Bi₄Rh₃Ni₃Y₆Sb₂ in Pmm2, No. 25, (1 0 0) facet, no spin / DFT-r2SCAN / γ_surf 1.15 J/m²
WTa₂B₂ in P4/mbm, No. 127, (1 1 0) facet / DFT-r2SCAN / γ_surf 3.78 J/m²